Calculations on Ti2CoTe5 (#194) with r2SCAN+rVV10 yield an atomic volume of 26.4 Å³ per atom.
Calculations on NiLiO2 (#12) with r2SCAN+U (remark: the magnetic order is undecided) yield a max. atomic moment of 1.49 Bohr magnetons, a magnetization of 0.35 T, an unsigned degree of spin polarisation at E_F of 100 % and an energy of the lowest non-ferromagnetic order relative to the ferromagnetic state of 2 meV per magnetic atom.